DFT results

Within ωB97M-V//ωB97X-D3(BJ), the gas-phase dissociation SiMe3(hfac)⁺ (in loosely held pieces) → SiMe2(hfac)⁺ + CH3 (hfac: hexafluoroacetylacetonato) (remark: not checked against measurements) is found to have an energy of dissociation at 0 K of 0.10 eV. the gas-phase dissociation PdCl2(tmeda)⁻ → PdCl(tmeda) + Cl⁻ (tmeda: tetramethylethylenediamine) was studied in ωB97M-V//ωB97X-D3(BJ) (remark: not checked against measurements), where its energy of dissociation at 0 K equals 1.13 eV. the gas-phase dissociation GaH(NMe2)⁺ → GaH + NMe2⁺ (rearranged) was studied in ωB97M-V//ωB97X-D3(BJ) (remark: not checked against measurements), where its energy of dissociation at 0 K equals 0.76 eV. the gas-phase dissociation Sn(OH)(iPr-amd)⁻ → Sn(OH)⁻ + iPr-amd (iPr-amd: N,N'-diisopropylacetamidinato) was studied in ωB97M-V//ωB97X-D3(BJ) (remark: not checked against measurements; the ion is at best metastable; a dipole-bound anion wouldn't show in this basis), where its energy of dissociation at 0 K equals 2.73 eV. the gas-phase dissociation Ru(CO)(tBu-dad)⁺ (rearranged) → Ru(CO)⁺ + tBu-dad (tBu-dad: 1,4-di-tert-butyl-1,4-diazabutadiene) was studied in ωB97M-V//ωB97X-D3(BJ) (remark: not checked against measurements; far from the other functionals), where its energy of dissociation at 0 K equals 4.13 eV. the Cr(CO)5 + PH3⁺ product channel in the gas-phase dissociation of Cr(CO)5(PH3)⁺ was studied in ωB97M-V//ωB97X-D3(BJ) (remark: not checked against measurements; far from the other functionals; the double hybrid and the other functionals disagree), where its energy of dissociation at 0 K equals 4.00 eV. the gas-phase dissociation Sc(OEt)3⁻ → Sc(OEt)2 + OEt⁻ was studied in ωB97M-V//ωB97X-D3(BJ) (remark: not checked against measurements), where its energy of dissociation at 0 K equals 3.45 eV. Within ωB97M-V//ωB97X-D3(BJ), the gas-phase dissociation SeCl(NMe2)⁺ → SeCl + NMe2⁺ (rearranged) (remark: not checked against measurements; the ion is at best metastable) is found to have an energy of dissociation at 0 K of -0.11 eV. Within ωB97M-V//ωB97X-D3(BJ), the gas-phase dissociation Ti(CH2tBu)Cl3⁺ → Ti(CH2tBu)Cl2 + Cl⁺ (remark: not checked against measurements; the ion is at best metastable) is found to have an energy of dissociation at 0 K of 7.94 eV. Within ωB97M-V//ωB97X-D3(BJ), the gas-phase dissociation B(NH2)(NHtBu)2⁺ → B(NH2)(NHtBu)⁺ + NHtBu (remark: not checked against measurements) is found to have an energy of dissociation at 0 K of 2.43 eV. Within ωB97M-V//ωB97X-D3(BJ), the gas-phase dissociation MgCl(NEtMe)⁺ → Mg(NEtMe) + Cl⁺ (remark: not checked against measurements) is found to have an energy of dissociation at 0 K of 10.50 eV. the dissociation of gas-phase BCl2(NC4H8)⁺ into BCl(NC4H8)⁺ and Cl (ligand: pyrrolidino) was studied in ωB97M-V//ωB97X-D3(BJ) (remark: not checked against measurements), where its energy of dissociation at 0 K equals 2.57 eV. Within ωB97M-V//ωB97X-D3(BJ), the gas-phase dissociation Mo(C2Me2)(CO)5⁺ → Mo(CO)5 + MeC≡CMe⁺ (C2Me2: 2-butyne) (remark: not checked against measurements) is found to have an energy of dissociation at 0 K of 3.38 eV. Within ωB97M-V//ωB97X-D3(BJ), the gas-phase dissociation SbCl3(thf)⁻ (in loosely held pieces) → SbCl2(thf)⁻ (as loosely held pieces) + Cl (thf: tetrahydrofuran) (remark: not checked against measurements) is found to have an energy of dissociation at 0 K of 3.25 eV. Within ωB97M-V//ωB97X-D3(BJ), the gas-phase dissociation AsMe2(tBu)⁺ → AsMe(tBu)⁺ + CH3 (remark: not checked against measurements) is found to have an energy of dissociation at 0 K of 2.38 eV. Within ωB97M-V//ωB97X-D3(BJ), the gas-phase dissociation MnCp(CO)(SMe2)⁺ → Mn(CO)(SMe2) + Cp⁺ (remark: not checked against measurements; a ground state's spin is unsure; spin-contaminated) is found to have an energy of dissociation at 0 K of 6.64 eV. the gas-phase fragmentation of precursor ion Co(OAc)3⁺ to product ion Co(OAc)2⁺ and neutral OAc was studied in ωB97M-V//ωB97X-D3(BJ) (remark: not checked against measurements; far from the other functionals), where its energy of dissociation at 0 K equals 1.74 eV. Within ωB97M-V//ωB97X-D3(BJ), the gas-phase dissociation V(NHMe)4⁻ → V(NHMe)3⁻ + NHMe (remark: not checked against measurements) is found to have an energy of dissociation at 0 K of 3.18 eV. Within ωB97M-V//ωB97X-D3(BJ), the gas-phase dissociation SeH(NEt2)⁻ (in loosely held pieces) → Se(NEt2) + H⁻ (remark: not checked against measurements) is found to have an energy of dissociation at 0 K of 2.46 eV. Within ωB97M-V//ωB97X-D3(BJ), the gas-phase dissociation W(CO)5(thf)⁺ → W(CO)5⁺ + THF (thf: tetrahydrofuran) (remark: not checked against measurements; far from the other functionals) is found to have an energy of dissociation at 0 K of 2.30 eV. Within ωB97M-V//ωB97X-D3(BJ), the gas-phase dissociation Te(tBu)Cl⁻ → TeCl + tBu⁻ (remark: not checked against measurements) is found to have an energy of dissociation at 0 K of 3.68 eV. the gas-phase dissociation RuH(iPr-amd)(CO)2⁺ → RuH(CO)2⁺ + iPr-amd (iPr-amd: N,N'-diisopropylacetamidinato) was studied in ωB97M-V//ωB97X-D3(BJ) (remark: not checked against measurements), where its energy of dissociation at 0 K equals 4.47 eV. Within ωB97M-V//ωB97X-D3(BJ), the gas-phase dissociation BMe2(dmae)⁺ (in loosely held pieces) → BMe2⁺ + dmae (dmae: 2-dimethylaminoethoxo) (remark: not checked against measurements) is found to have an energy of dissociation at 0 K of 4.18 eV. Within ωB97M-V//ωB97X-D3(BJ), the gas-phase dissociation ZrH(iPr)3⁻ (rearranged) → Zr(iPr)3⁻ (rearranged) + H (remark: not checked against measurements) is found to have an energy of dissociation at 0 K of 3.21 eV. the gas-phase dissociation PtMe2(PMe3)⁺ → PtMe2 + PMe3⁺ was studied in ωB97M-V//ωB97X-D3(BJ) (remark: not checked against measurements), where its energy of dissociation at 0 K equals 2.42 eV. the gas-phase dissociation V(NHMe)4⁺ → V(NHMe)3⁺ + NHMe was studied in ωB97M-V//ωB97X-D3(BJ) (remark: not checked against measurements), where its energy of dissociation at 0 K equals 2.97 eV. Within ωB97M-V//ωB97X-D3(BJ), the gas-phase dissociation LaCl2(OtBu)⁻ → LaCl(OtBu)⁻ + Cl (remark: not checked against measurements) is found to have an energy of dissociation at 0 K of 5.38 eV. the gas-phase dissociation AsMe2(OSiMe3)⁻ (in loosely held pieces) → AsMe(OSiMe3) + CH3⁻ was studied in ωB97M-V//ωB97X-D3(BJ) (remark: not checked against measurements; the ion is at best metastable), where its energy of dissociation at 0 K equals 2.37 eV. Within ωB97M-V//ωB97X-D3(BJ), the gas-phase dissociation Co(MeCp)(chd)⁺ → Co(chd) + MeCp⁺ (chd: 1,3-cyclohexadiene) (remark: not checked against measurements; the double hybrid and the other functionals disagree; a ground state's spin is unsure) is found to have an energy of dissociation at 0 K of 6.02 eV. the gas-phase dissociation Y(NEtMe)2(OH)⁺ (rearranged) → Y(NEtMe)2 + OH⁺ was studied in ωB97M-V//ωB97X-D3(BJ) (remark: not checked against measurements), where its energy of dissociation at 0 K equals 11.79 eV.